Computed values

At the HSE06 on r2SCAN geometries level, an O atom (bonded to 2 In and 2 Zn at 2.04 to 2.22 Å) in InGaZnO4 (amorphous, low density, 5.53 g/cm³) (defect-free quenched configuration #2) (remark: such values missed their lab check; a learned potential made the glass; the sign means little, as η is near 1) shows a NQCC C_Q for ¹⁷O of -3.04 MHz.